DFT results

Compound & Symmetry & System & measured & Theory & Result \\
\hline
SnCGeSi5 & Pmm2 & - & - & DFT-PBEsol & min. optical phonon freq. at Γ (imag. as negative) 66.18 1/cm \\
Nb3SeTe8 & C2/m & +1.12% shear strain between [100] and [010] & - & TM & density of states N(E) averaged over approximately EF ± 0.4 eV 0.675 states/eV per atom \\
V3PtN & Pm-3m & - & - & DFT-PBEsol & density of states N(E) averaged over approximately EF ± 0.2 eV 0.911 states/eV per atom; Voigt–Reuss–Hill shear modulus 139.1 GPa; Hill-averaged Young's modulus 356.6 GPa; elastic tensor component C11 486.3 GPa; elastic tensor component C12 166.5 GPa; elastic tensor component C44 126.6 GPa \\
ordered Rb0.5K0.5Se0.5S0.5 & P3m1 & - & - & DFT (LDA) & CBM effective mass 0.37 m_e \\
La2OsPd & Amm2 & - & - & r2SCAN+D3(BJ) & formation energy -0.34 eV/atom \\
ordered AgSn0.5Ge0.5As & P1 & in the unit cell of Au2SnGeAs2 & - & WC & density of states N(E) averaged over approximately EF ± 0.2 eV 0.177 states/eV per atom \\
Sc2N & P-3m1 & - & - & DFT-HSE06 & density of states N(E) averaged over approximately EF ± 0.2 eV 0.655 states/eV per atom; ⟨vF⟩ 3.129 10⁵ m/s; elastic tensor component C11 245.5 GPa; elastic tensor component C12 67.76 GPa; elastic tensor component C13 31.75 GPa; elastic tensor component C33 222.2 GPa \\
D022 VPt3 & I4/mmm & - & VPt3 (phase not stated): ordered moment = 1 μB (for V, 1.7 K, atomically ordered) & r2SCAN+SOC & density of states N(E) averaged over approximately EF ± 0.2 eV 0.781 states/eV per atom; largest atomic spin magnetic moment 1.287 μ_B; maximum on-site orbital magnetic moment (absolute value) 0.058 μ_B \\